Cd4OS3 (I-42m)
functional: HSE06 hybrid DFT
n-type Fermi surface complexity factor Nv*K* from HSE06: 0.9
smallest principal electron effective mass (HSE06): 0.16 m₀
me* (HSE06, heaviest direction): 0.17 m₀
assured HSE06 conduction-band complexity factor: 0.9
assured HSE06 electron DOS effective mass: 0.16 m₀
smallest HSE06 direct gap between the first and second conduction bands near the band edge (up to 5 eV): 3.07 eV